Computed values

According to MGGAC, Zn3Zr2TiN6 (P31m) (remark: doubtful) has a mean electron mass of 1.60 electron masses.
At the PBEsol level, Na3Ba2CaP2As (Amm2) shows a mean electron mass of 0.36 electron masses.